First-principles data

compound, symmetry, method, remark, magnetic moment per atom [Bohr magnetons per atom]
EuBiO3, P4/nmm, r²SCAN+rVV10, the magnetic order is undecided, 1.19
Sr2Bi2O3S2, C2, r²SCAN, -, 0.00
yttrium zirconium germanide YZrGe, "P4/nmm, tetragonal", r²SCAN, -, 0.00
LiCuSnBr6, R3, HSEsol, -, 0.00
manganese sulfide Mn3S14, "P-1, triclinic", PBE, -, 0.00
lithium cobalt silicide Li2CoSi3, "R-3m, rhombohedral", r²SCAN, -, 0.00
iridium copper tin phosphide Ir2CuSn4P, "I-42m, tetragonal", r²SCAN, -, 0.00
FeCrTiS4, Imma, r²SCAN, -, 0.00
BCW3, "Cmcm, orthorhombic", r²SCAN, -, 0.00
Y2GaGe2, P4/mbm, r²SCAN, -, 0.00
Ac2N2O2Ti, "I4/mmm, tetragonal", r²SCANh, -, 0.00
AuInLaPdSn, "P4/nmm, tetragonal", r²SCAN, -, 0.00
lanthanum lutetium selenide LaLuSe3, "Cmcm, orthorhombic", r²SCAN+rVV10, -, 0.00
rubidium nickel fluoride Rb2NiF4, "I4/mmm, tetragonal", r²SCAN, -, 0.00
MgCoGe, Imma, r²SCAN, -, 0.31
AsLi3P2Y2, "R-3m, rhombohedral", r²SCAN, -, 0.00